Simulation summary

## CuAu-ordered Ga2AsP, Si_Ga
HSE06 results
(+/0) CTL above the VBM: 1.86 eV
(+/0) CTL below the CBM: 0.03 eV

## Mg2SeS [R-3m, No. 166], Al_Mg
HSE06 results
remark: further charges may be stable
(+/-) CTL above the VBM: 2.57 eV
(+/-) CTL below the CBM: 0.33 eV

## m-HfO2, La_Hf-La_Hf
PBE0 results
remark: the host may rearrange around La_Hf–La_Hf(0)
(0/2-) CTL above the VBM: 1.57 eV

## MgO [Fm-3m, No. 225], B_Mg-H_i
PBE0 results
remark: at or just beyond a band edge in HSE06
(0/2-) CTL above the VBM: 7.05 eV
(0/2-) CTL below the CBM: 0.23 eV